Computed values

1. N on Si's site with added H near the interface of SiO2 on Si(001) (model 3), 7.3 Å into the Si from interface 1: HSE (remark: one site in one model; shallow levels aren't counted; the passivant doesn't stay bonded at the defect) single stable charge state over the full range of E_F in the Si gap 0.00 e
2. otherwise clean Ge(001)-2×1 with one Ga atom at the other end of the first atom's dimer, reaction H* + H* → H2(g) (recombinative desorption) at neighbouring atoms of two dimers in one row (Ge-H and Ge-H), slab model with a 2.56 nm² lateral cell: rev-vdW-DF2//r²SCAN+rVV10 (remark: not checked against measurements; includes a rearrangement after desorption) desorption energy E_des (gaseous product) -0.06 eV